First-principles data

[LDA] hexagonal SrAgCu (P6̄m2): DOS within ~0.2 eV of E_F = 0.372 states/eV per atom, mean Fermi speed = 7.490 10⁵ m/s
[GGA-PBEsol] Sc3CoIn (P63/mmc): DOS within ~0.2 eV of E_F = 0.953 states/eV per atom, modulus of rigidity (Hill average) = 36.98 GPa, isotropic Young's modulus in the Voigt–Reuss–Hill (VRH) scheme = 94.60 GPa, elastic constant C11 = 111.8 GPa, elastic constant C12 = 48.77 GPa, elastic constant C13 = 45.75 GPa
[HSE03+SOC] orthorhombic nickel bismuthide (NiBi) (Cmcm), (1 0 0) facet, 3.7 Å thick film (remark: doubtful): DOS within ~0.2 eV of E_F = 0.417 states/eV per atom
[GGA-PBEsol] La5Ag3 (P4/mmm), (110) surface, 8.0 Å film: DOS within ~0.2 eV of E_F = 1.137 states/eV per atom
[MVS] ZrIn2 (I41/amd), (001) surface, 13.6 Å film: DOS within ~0.2 eV of E_F = 0.359 states/eV per atom
[GGA-PBEsol] hexagonal SrPdP (P6̄m2): DOS within ~0.2 eV of E_F = 0.464 states/eV per atom, mean Fermi speed = 5.828 10⁵ m/s, modulus of rigidity (Hill average) = 35.33 GPa, isotropic Young's modulus in the Voigt–Reuss–Hill (VRH) scheme = 92.80 GPa, elastic constant C11 = 160.2 GPa, elastic constant C12 = 93.71 GPa
[r²SCAN] CaZn₂AlSi, (100)-oriented slab, approximately 12 Å in thickness, {100}-oriented in the parent tetragonal frame, lithium in place of the outermost calcium: DOS within ~0.2 eV of E_F = 0.231 states/eV per atom
[r²SCAN] SrSiAs₂O₈, (100)-oriented slab, ~12 Å thick, indexed on the ordered crystal's axes, outermost O replaced by S: DOS within ~0.2 eV of E_F = 0.351 states/eV per atom
[GGA-PBEsol] Y3Rh2In (P4/mmm): DOS within ~0.2 eV of E_F = 0.567 states/eV per atom
[GGA-PBEsol] tetragonal La₂NTe (P4/nmm): DOS within ~0.2 eV of E_F = 0.456 states/eV per atom
[r²SCAN] FeGe2 (I4/mcm), (100) surface, 5.8 Å film (remark: doubtful): DOS within ~0.2 eV of E_F = 0.435 states/eV per atom, spin polarization around the Fermi energy = -32.64 %
[r²SCAN] tetragonal Co₃Ga₂Al (P4/mmm): DOS within ~0.2 eV of E_F = 0.539 states/eV per atom
[GGA-PBEsol] orthorhombic Pd₃Au₃Cu₂ (Immm), (1 0 0) facet, 9.8 Å thick film: DOS within ~0.2 eV of E_F = 0.522 states/eV per atom
[r²SCAN] orthorhombic LuAu₃ (Pmmn), (1 0 0) facet, 9.8 Å thick film (remark: doubtful): DOS within ~0.2 eV of E_F = 0.343 states/eV per atom
[r²SCAN] Rh2Cu2Zn3 (R-3m): DOS within ~0.2 eV of E_F = 0.416 states/eV per atom
[GGA-PBEsol] rhombohedral Ba₂SrZn₂Ga₂ (R3̄m): DOS within ~0.2 eV of E_F = 0.871 states/eV per atom, modulus of rigidity (Hill average) = 9.02 GPa, isotropic Young's modulus in the Voigt–Reuss–Hill (VRH) scheme = 23.18 GPa, elastic constant C11 = 47.57 GPa, elastic constant C12 = 6.15 GPa, elastic constant C13 = 12.78 GPa